DFT results

According to r2SCAN+rVV10, monolayer In2Se3 with the α-In2Se3-type structure (lowest form kept from a search in a 2×1 cell, on the polar form's lattice, space group P1) (remark: not checked against measurements; only roughly relaxed, and may have returned to the polar or another known form) has an energy relative to the polar form of 4.00 meV per 5-atom cell, a magnitude of the electrostatic potential step across it of 0.100 V and a thickness between its outer atomic planes of 6.42 Å.
At the LDA level, an α-In2Se3-type monolayer of In2S3 (at +4% biaxial strain, in a form that is polar, but stacked as AbBaC, on the polar form's lattice) (remark: not checked against measurements) shows an energy relative to the polar form of 4.26 meV per 5-atom cell.